[DFT-r2SCAN] Ta substituting for Ni at the Σ5 (310)[001] symmetric tilt grain boundary in CsCl-type NiAl, one solute atom per 0.78 nm² (remark: not checked against measurements): energy of the solute at its most stable segregation site minus that on a substitutional site in bulk NiAl = -2.23 eV